1. In2GaAlP4 (#8), (001) in-plane biaxial strain of -3%: GW (G0W0 from PBE) computed bandgap 1.84 eV; vs expt.: unstrained Al0.25Ga0.25In0.5P (alloy, F-43m): band gap = 2.25 eV (disordered alloy, at direct-indirect crossover composition)